Task: estimate the PBE0-D3(BJ)//ωB97X-D3(BJ) result for the gas-phase dissociation i-C3F7I → CF3CFI + CF3 (parent molecule: heptafluoro-2-iodopropane) (remark: not checked against measurements).
Answer: BDE at 0 K 3.47 eV

Task: estimate the r2SCAN on r2SCAN+rVV10 geometries result for a Cl atom (in Cl3MoO; bonded to Mo, and to W of the surface) of the adsorbed product of the step MoOCl4 → MoOCl3* + Cl* on clean W(110) (coverage 0.88 × 10¹⁴ cm⁻²) (remark: not fully relaxed in its magnetic state; the product may have lower forms).
Answer: Cl Bader charge (ground state) -0.65 e, Bader charge of Cl with the core hole (hole charge included) -0.06 e and adsorbate Bader electron gain in the core-hole state (overstates charge transfer) 0.64

Task: estimate the r²SCAN result for an Al interstitial defect (Al_i) in anatase (titanium(IV) oxide).
Answer: nearest-neighbour distance d_NN of Al (neighbour: O), charge +3 1.81 Å

Task: estimate the RPBE-D3//r2SCAN+rVV10 result for 2,2,6,6-tetramethyl-3,5-heptanedione (enol) adsorbed on amorphous HfO2 with 6.7 OH per nm² (coverage 0.42 × 10¹⁴ cm⁻², molecular state) (remark: not checked against measurements; one small patch, and a learned potential made the glass).
Answer: adsorption energy, defined as E(adsorbate/surface) − E(surface) − E(free adsorbate) -1.25 eV

Task: estimate the B2GP-PLYP-D3(BJ)//ωB97X-D3(BJ) result for the gas-phase dissociative ionization e⁻ + WOS2 → WOS⁺ + S + 2 e⁻ (remark: not checked against measurements; spin-contaminated).
Answer: thermochemical threshold at 0 K 13.25 eV

Task: estimate the LAK on r2SCAN geometries result for interstitial H (charge 0; as H on metal; nearest metals Zn at 1.8 Å, Zn at 1.8 Å, Zn at 1.8 Å, In at 2.9 Å and Zn at 3.3 Å) in amorphous In-Ga-Zn oxide (In:Ga:Zn = 5:1:6) (remark: not checked against measurements; a learned potential made the glass; the structure isn't a minimum in HSE06; this form is never the stable one in HSE06).
Answer: second-moment width √M_2 of the full In, Ga and H ESR hyperfine envelope 11.2 mT, root-mean-square width of the entire electron spin resonance spectrum arising from indium, gallium and hydrogen hyperfine interactions (neglecting the nucleus that broadens it most) 8.4 mT and participation ratio P of the spin distribution (~160-atom cell, whole cell = 1) 0.084

Q: What does r2SCAN + Landauer transport give for the asymmetric 35.4° grain boundary (1 -4 1)/(-11 -4 5) (Σ27) in bcc Nb (remark: this method missed its lab check; may depend on the cell's size; a form of nearly equal energy has another resistance)?
A: The specific resistance (resistance × area) is 0.692 fΩ m², the R̄ (incident from (1 -4 1) grain) is 57.1 %, the R̄ (incident from (-11 -4 5) grain) is 56.6 % and the ballistic Landauer conductance per unit area is 0.8213 ×10¹⁵ S/m².

Q: What does rev-vdW-DF2 on r2SCAN+rVV10 geometries give for the reaction Ga-O + H2O → Ga-OH + H-O of one molecule with one Ga-O bond in amorphous-phase Ga2O3 (single typical site: bond length 1.84 Å, Ga under attack with 5 O neighbors, departing O with 3 Ga neighbors and angles to the bond of 99° and 129°) (remark: barely checked against measurements; a learned potential made the glass; other bonds change too; probably about 0.2 eV too low, to judge by coupled cluster on molecules; the search is unsure in glasses with a metal; includes the molecule's move from another atom, where it may react more easily; the attacked bond doesn't fully break)?
A: The E_act with respect to the molecule's most favorable state next to the bond is 1.90 eV.

Task: estimate the HSE result for the Al–F complex (Al_Si–F_O) in alpha-quartz silicon(IV) oxide (P3_221) (charge -1, spin 1/2, about C1 symmetry, nucleus: O with 2 Si at 1.60 to 1.63 Å, 1.63 Å from the atom with the most spin) (remark: this charge is never the stable one).
Answer: isotropic hyperfine interaction with the oxygen-17 nucleus -41.9 MHz, oxygen-17 anisotropic hyperfine constant b, defined by A∥ = a + 2b -5.06 MHz, ¹⁷O quadrupole coupling constant -5.47 MHz, quadrupole asymmetry parameter 0.19, site spin magnetisation (Voronoi-cell integration) 0.033 electrons and local s-channel spin population (PAW-sphere projection) 0.005 electrons

Q: What does PBEsol ΔSCF on r2SCAN+rVV10 geometries give for a surface Ru atom (bonded to 2 H and 9 Ru; level with the adsorbate-free surface's top heavy atom; one of 2 alike) beside reacted Mo(NMe2)4 (turned into C8H25MoN4 (with H from the slab, on Ru)) on Ru(0001), with a full layer of H in fcc hollows (coverage 0.99 per nm²) (remark: its lab check passed, but had no case like this; other products may be lower)?
A: The Ru 3d5/2 XPS peak position on a Fermi-referenced binding-energy scale calibrated with one measured line is 279.68 eV and the XPS chemical shift of Ru 3d5/2 from the substrate component is -0.31 eV.

Q: What does DLPNO-CCSD(T)/CBS//B3LYP-D4 plus ωB97M-V/SMD solvation with no outer waters give for the reaction [Pb(H2O)6]²⁺ + C2H2N3⁻ ⇌ [Pb(C2H2N3)(H2O)3]⁺ + 3 H2O in aqueous solution (ligand, in any protonation state: 1,2,4-triazole) (remark: the same calculation in ωB97M-V/SMD missed its lab check; the method's mean absolute error on like measurements is 9.5 log units)?
A: The binding constant expressed as log10 K at 25 °C is 10.2.

Q: What does r²SCAN give for an In atom (bonded to 6 O; 2.71 Å from the defect) at interstitial H (charge +1; as a hydroxyl; nearest metals Zn at 2.3 Å, In at 2.6 Å, In at 2.7 Å, In at 2.9 Å and In at 2.9 Å) in amorphous multicomponent oxide with In, Ga and Zn cations in a mole ratio of 2:1:1 (remark: such values missed their lab check, which had only other elements; a learned potential made the glass)?
A: The indium-115 quadrupolar coupling C_Q is 128 MHz and the η (EFG) is 0.72.

Task: estimate the rev-vdW-DF2//r2SCAN+rVV10 result for the reaction Mo(cht)(CO)2* + H2 → MoH(cht)(CO)2* + H* (with that H on an atom that held the fragment) on Si3N4 (amorphous, 4.3 NH2/nm² and 4.3 NH/nm²) with the adsorbate from Mo(cht)(CO)3 → Mo(cht)(CO)2* + CO (cell footprint 1.16 nm²) (remark: not checked against measurements; its edge-sharing tetrahedra may be unusually reactive; one patch of a glass that a learned potential made; other bonds change too; the reference surface relaxed to a lower form; the slab has a lower form).
Answer: energy of the adsorbed products relative to the separated reactants 0.50 eV

Q: What does r2SCAN+rVV10 give for a surface Mo atom (bonded to 10 Mo, and to N of the adsorbate; 0.1 Å above the adsorbate-free surface's top heavy atom; one of 2 alike) beside intact adsorbed N2 on clean Mo(110) (coverage 0.89 × 10¹⁴ cm⁻²)?
A: The length of the shortest molybdenum–molybdenum bond is 2.66 Å, the maximum Mo–Mo bond length is 3.19 Å and the substrate–adsorbate bond distance d(Mo–N) is 2.06 Å.

Task: estimate the PBEsol on r2SCAN+rVV10 geometries result for substitutional Zr_Hf defect at the (100) 180° domain wall of Pca2_1 HfO2 (tetragonal order retained and polar layers in registry across the DW, defect charge 0, site (0.5, 0, 0.5) of the nonpolar reference cell, 1 defect/51 Å² of DW) (remark: not checked against measurements; the fixed cell favours places midway through a step).
Answer: defect–domain-wall binding energy (positive = attractive) 0.003 eV

Task: estimate the LAK on r2SCAN geometries result for an O atom (bonded to 1 Ga and 3 Zn; 3.28 Å from the defect) at an O vacancy (charge 0; the missing O was bonded to 4 Zn; nearest metals Zn at 1.4 Å, Zn at 1.9 Å, Zn at 1.9 Å, Ga at 3.3 Å and Zn at 3.5 Å) in amorphous Ga-Zn oxide (Ga:Zn = 1:5) (remark: such values missed their lab check; a learned potential made the glass).
Answer: ¹⁷O quadrupolar coupling constant C_Q 2.14 MHz

Task: estimate the HSE06 on r2SCAN+rVV10 geometries result for Y-doped anatase TiO2 with 1 Y on the Ti sublattice and 1 Li at interstitial sites per 8 f.u. (most stable configuration found, fully relaxed cell, P1 symmetry) (remark: not checked against measurements; functionals give different space groups).
Answer: computed E_g 3.29 eV

Task: estimate the ωB97M-V//ωB97X-D3(BJ) result for the gas-phase ion-pair formation e⁻ + MoF5(SH) → MoF5⁻ + SH⁺ + e⁻ (remark: not checked against measurements; far from the other functionals).
Answer: thermochemical threshold at 0 K 8.07 eV

Task: estimate the HSE result for Sr3In11 (Immm) (crystal structure from r²SCAN, cell edges a, b, c in order of increasing length).
Answer: G/A (ballistic) across (111) 0.372 ×10¹⁵ S/m²

Q: What does PW6B95-D3(BJ)//ωB97X-D3(BJ) give for the reactant complex of the gas-phase protolysis PtCl2(CO)2 + (CH3)3CNH2 → Pt((CH3)3CNH)Cl(CO)2 + HCl (singlet) (remark: not checked against measurements)?
A: The ΔH(298 K) relative to separated reactants is -30.3 kJ/mol.

Task: estimate the optB88-vdW//rev-vdW-DF2 result for the surface reaction MoOCl4(ads) + SiI3(ads) → MoOCl3(ads) + SiClI3(ads) on Si-terminated Mo3Si(110) (remark: the same calculation in rev-vdW-DF2 missed its lab check).
Answer: ΔE‡ from the separately adsorbed reactants 1.02 eV

Q: What does HSE06-D3(BJ)//r2SCAN+rVV10 with a CCSD(T) cluster correction give for the reaction SiH2Cl2(g) → SiH2Cl* + Cl* (dissociative adsorption) at two bonded surface atoms (bare Si and bare Si) on H-covered Si(110) surface, apart from the reacting sites (cell cross-section 1.25 nm² parallel to the surface) (remark: r2SCAN+rVV10 missed its lab check on barriers)?
A: The forward reaction barrier from the adsorbed state is 0.11 eV, the E_TS relative to separated reactants is -0.28 eV, the ΔE‡_rev is 2.07 eV and the overall activation energy, largest rise from any state to a later one is 0.11 eV.

Q: What does rev-vdW-DF2 give for Si(OEt)4 adsorbed on bare C54-TiSi2(001) (coverage 0.64 × 10¹⁴ cm⁻², molecular state) (remark: the thin slab distorts; the surface is metastable, as it has a lower form)?
A: The minimum O-Ti distance between adsorbate O and surface Ti is 2.01 Å.

Q: What does CCSD(T)//ωB97X-D3(BJ) give for gaseous TeOF (name: fluorooxotellurium) (remark: not checked against measurements)?
A: The vertical ionization energy is 9.25 eV, the adiabatic IE is 9.25 eV, the vertical EA is 1.77 eV and the first VDE of the corresponding monoanion is 2.06 eV.